Sc4Y3N7 [Immm] was studied in r2SCAN, where its frequency of the lowest Γ-point optical mode (negative values denote imaginary frequencies) equals 107.9 cm-1, its lattice thermal conductivity (κ_xx + κ_yy + κ_zz)/3 at 300 K equals 8.911 W/mK and its directionally averaged lattice thermal conductivity at 300 K without isotope scattering equals 8.912 W/mK.

Within PET-OMAD-S (machine-learned potential), MgCd5S2Te4 [P3m1] (3 GPa) is found to have a frequency of the lowest Γ-point optical mode (negative values denote imaginary frequencies) of 16.73 cm-1.

Within r2SCAN, SrCuO6I [P312] (under uniaxial strain of +1.5% in the [1-100] direction) is found to have a frequency of the lowest Γ-point optical mode (negative values denote imaginary frequencies) of 121.1 cm-1.

Within PBEsol, MoSi2-type Zr2Pd [I4/mmm] (+4.5% shear strain between [110] and [001]) is found to have a frequency of the lowest Γ-point optical mode (negative values denote imaginary frequencies) of 108.7 cm-1.

Within r2SCAN, MgCd2Se3 [Cmc21] (biaxial ε_∥ = +2%, (001) plane) is found to have a frequency of the lowest Γ-point optical mode (negative values denote imaginary frequencies) of 40.55 cm-1.

Cs2KCl3 [P-3m1] was studied in r2SCAN, where its frequency of the lowest Γ-point optical mode (negative values denote imaginary frequencies) equals 43.69 cm-1.

Within PET-OMat-S (machine-learned potential), Mo2In3Sb [Fmm2] is found to have a frequency of the lowest Γ-point optical mode (negative values denote imaginary frequencies) of 81.28 cm-1.

Within r2SCAN, HfSc3Ta4Ga4 [I4mm] (under uniaxial strain of -4.5% in the [100] direction) is found to have a frequency of the lowest Γ-point optical mode (negative values denote imaginary frequencies) of 43.01 cm-1.

wurtzite indium monoantimonide [P63mc] (biaxial ε_∥ = -3%, (0001) plane) was studied in PET-OMAD-S (machine-learned potential), where its frequency of the lowest Γ-point optical mode (negative values denote imaginary frequencies) equals 29.75 cm-1, its lattice thermal conductivity (κ_xx + κ_yy + κ_zz)/3 at 300 K equals 7.505 W/mK, its basal-plane (⊥ c) lattice thermal conductivity at T = 300 K equals 6.702 W/mK, its κ_L along the c axis at 300 K equals 9.110 W/mK and its directionally averaged lattice thermal conductivity at 300 K without isotope scattering equals 7.531 W/mK. In the lab, unstrained InSb (F-43m) shows a thermal conductivity of 16.6 W/(m K) (298 K). In the lab, unstrained InSb (zincblende, F-43m) shows a thermal conductivity of 18 W/(m K) (298 K).

Within PBEsol, InMnVBr6 [P312] is found to have a frequency of the lowest Γ-point optical mode (negative values denote imaginary frequencies) of 35.61 cm-1.

MgCdZn2O4 [P3m1] was studied in r2SCAN, where its frequency of the lowest Γ-point optical mode (negative values denote imaginary frequencies) equals 47.44 cm-1, its lattice thermal conductivity (κ_xx + κ_yy + κ_zz)/3 at 300 K equals 14.00 W/mK, its basal-plane (⊥ c) lattice thermal conductivity at T = 300 K equals 18.06 W/mK, its κ_L along the c axis at 300 K equals 5.869 W/mK and its directionally averaged lattice thermal conductivity at 300 K without isotope scattering equals 14.86 W/mK.

Within r2SCAN+D3(BJ), α-oxygen is found to have a frequency of the lowest Γ-point optical mode (negative values denote imaginary frequencies) of 32.90 cm-1.

Au2N2C2SO [Pm] (biaxial ε_∥ = +3%, (001) plane) was studied in rVV10, where its frequency of the lowest Γ-point optical mode (negative values denote imaginary frequencies) equals 48.32 cm-1.

Ga5Al2P3Sb4 [R3m] (at 4.5 GPa) was studied in r2SCAN, where its frequency of the lowest Γ-point optical mode (negative values denote imaginary frequencies) equals 30.20 cm-1.

W2Nb [Cmmm] (in the W2Re lattice) was studied in HSE06, where its frequency of the lowest Γ-point optical mode (negative values denote imaginary frequencies) equals 134.7 cm-1.

Within PBEsol, Ta3ZrW2 [P4/mmm] (in the Ta3NbW2 lattice) is found to have a frequency of the lowest Γ-point optical mode (negative values denote imaginary frequencies) of 66.90 cm-1.

LiScNiSi [F-43m] (-1.2% biaxial strain in the (001) plane) was studied in r2SCAN, where its frequency of the lowest Γ-point optical mode (negative values denote imaginary frequencies) equals 214.8 cm-1.

Within PET-MAD-S 1.6+D3(BJ) (machine-learned potential), NaAgPtF6 [P312] is found to have a frequency of the lowest Γ-point optical mode (negative values denote imaginary frequencies) of -44.47 cm-1.

BiTiO3 [R-3c] was studied in PBEsol, where its frequency of the lowest Γ-point optical mode (negative values denote imaginary frequencies) equals 61.82 cm-1.

Within PBEsol, cuprous tetrachloroaluminate (CuAlCl4) [I-4] is found to have a frequency of the lowest Γ-point optical mode (negative values denote imaginary frequencies) of 56.40 cm-1.

Within PBEsol, RhZn2In [I-4m2] is found to have a frequency of the lowest Γ-point optical mode (negative values denote imaginary frequencies) of 102.3 cm-1, a phonon-limited in-plane resistivity ρ_ab at 300 K of 21.57 μΩ cm, a c-axis ρ_e-ph at 300 K of 29.63 μΩ cm, an electron-phonon coupling strength λ of 0.449 and an electron mean free path λ (300 K) of 6.034 nm.

SrCaSb [I4/mmm] (at 2 GPa) was studied in PBEsol, where its frequency of the lowest Γ-point optical mode (negative values denote imaginary frequencies) equals 65.21 cm-1.

Al3PSb2 [I-4m2] (biaxial ε_∥ = -1%, (110) plane) was studied in PBEsol, where its frequency of the lowest Γ-point optical mode (negative values denote imaginary frequencies) equals 55.92 cm-1, its lattice thermal conductivity (κ_xx + κ_yy + κ_zz)/3 at 300 K equals 21.82 W/mK, its basal-plane (⊥ c) lattice thermal conductivity at T = 300 K equals 24.59 W/mK and its directionally averaged lattice thermal conductivity at 300 K without isotope scattering equals 22.10 W/mK.

AuCu2VSe4 [P-42m] was studied in HISS+SOC, where its frequency of the lowest Γ-point optical mode (negative values denote imaginary frequencies) equals 47.17 cm-1.